1. GaB3Sb2As2 in Cm: HSE calculated band gap 0.36 eV
2. TiNb2Si2 in P4/mbm: HSE calculated band gap 0.00 eV